Computed values

## HfNbSn (space group I4/mmm)
r²SCAN results
orbital-resolved DOS at EF for Hf 5d (eV⁻¹ per Hf atom): 0.53
orbital-resolved DOS at EF for Nb 4d (eV⁻¹ per Nb atom): 0.55
orbital-resolved DOS at EF for Sn 5s (eV⁻¹ per Sn atom): 0.004
orbital-resolved DOS at EF for Sn 5p (eV⁻¹ per Sn atom): 0.11

## TiV₂B₄ (space group Immm)
r²SCAN results
orbital-resolved DOS at EF for Ti 3d (eV⁻¹ per Ti atom): 0.20
orbital-resolved DOS at EF for V 3d (eV⁻¹ per V atom): 0.42
orbital-resolved DOS at EF for B 2p (eV⁻¹ per B atom): 0.035

## Ti2CrIr2PdAl2 (space group P-4m2)
r²SCAN results
orbital-resolved DOS at EF for Ti 3d (eV⁻¹ per Ti atom): 0.48
orbital-resolved DOS at EF for Cr 3d (eV⁻¹ per Cr atom): 1.04
orbital-resolved DOS at EF for Ir 5d (eV⁻¹ per Ir atom): 0.30
orbital-resolved DOS at EF for Pd 4d (eV⁻¹ per Pd atom): 0.31
orbital-resolved DOS at EF for Al 3p (eV⁻¹ per Al atom): 0.14

## SrGa3 (space group P63/mmc)
r²SCAN results
orbital-resolved DOS at EF for Sr 4d (eV⁻¹ per Sr atom): 0.58
orbital-resolved DOS at EF for Ga 4s (eV⁻¹ per Ga atom): 0.040
orbital-resolved DOS at EF for Ga 4p (eV⁻¹ per Ga atom): 0.39

## Sr6Ga5N (space group R-3c)
r²SCAN results
orbital-resolved DOS at EF for Sr 4d (eV⁻¹ per Sr atom): 0.61
orbital-resolved DOS at EF for Ga 4s (eV⁻¹ per Ga atom): 0.015
orbital-resolved DOS at EF for Ga 4p (eV⁻¹ per Ga atom): 0.56
orbital-resolved DOS at EF for N 2p (eV⁻¹ per N atom): 0.075

## SrY₂Mg₃ (space group P4/mmm)
r²SCAN results
orbital-resolved DOS at EF for Sr 4d (eV⁻¹ per Sr atom): 0.83
orbital-resolved DOS at EF for Y 4d (eV⁻¹ per Y atom): 1.40

## HfZr4Zn3 (space group P4/mmm)
r²SCAN results
orbital-resolved DOS at EF for Hf 5d (eV⁻¹ per Hf atom): 0.79
orbital-resolved DOS at EF for Zr 4d (eV⁻¹ per Zr atom): 0.84
orbital-resolved DOS at EF for Zn 3d (eV⁻¹ per Zn atom): 0.009

## BaSrCu₂P₂ (space group P-3m1)
r²SCAN results
orbital-resolved DOS at EF for Ba 5d (eV⁻¹ per Ba atom): 0.32
orbital-resolved DOS at EF for Sr 4d (eV⁻¹ per Sr atom): 0.080
orbital-resolved DOS at EF for Cu 3d (eV⁻¹ per Cu atom): 0.039
orbital-resolved DOS at EF for P 3p (eV⁻¹ per P atom): 0.082

## CePd₂Al₃ (space group P6/mmm)
r²SCAN results
orbital-resolved DOS at EF for Ce 5d (eV⁻¹ per Ce atom): 0.60
orbital-resolved DOS at EF for Ce 4f (eV⁻¹ per Ce atom): 1.30
orbital-resolved DOS at EF for Pd 4d (eV⁻¹ per Pd atom): 0.18
orbital-resolved DOS at EF for Al 3p (eV⁻¹ per Al atom): 0.34

## BaSrIr2 (space group Amm2)
r²SCAN results
orbital-resolved DOS at EF for Ba 5d (eV⁻¹ per Ba atom): 0.27
orbital-resolved DOS at EF for Sr 4d (eV⁻¹ per Sr atom): 0.23
orbital-resolved DOS at EF for Ir 5d (eV⁻¹ per Ir atom): 0.42

## Ca₈Cu₂Al (space group C2/m)
r²SCAN results
orbital-resolved DOS at EF for Ca 3d (eV⁻¹ per Ca atom): 0.49
orbital-resolved DOS at EF for Cu 3d (eV⁻¹ per Cu atom): 0.034
orbital-resolved DOS at EF for Al 3p (eV⁻¹ per Al atom): 0.70

## HfTi₃Bi₂As₂ (space group P3m1)
r²SCAN results
orbital-resolved DOS at EF for Hf 5d (eV⁻¹ per Hf atom): 0.46
orbital-resolved DOS at EF for Ti 3d (eV⁻¹ per Ti atom): 0.72
orbital-resolved DOS at EF for Bi 6s (eV⁻¹ per Bi atom): 0.006
orbital-resolved DOS at EF for Bi 6p (eV⁻¹ per Bi atom): 0.048
orbital-resolved DOS at EF for As 4s (eV⁻¹ per As atom): 0.001
orbital-resolved DOS at EF for As 4p (eV⁻¹ per As atom): 0.022